Computed values

| crystal | space group | theory | bulk modulus [GPa] | measured |
|---|---|---|---|---|
| monoclinic barium bismuth oxide | C2/m, monoclinic | r2SCAN+rVV10 | 124 | bulk modulus 157 GPa (high-pressure X-ray diffraction) |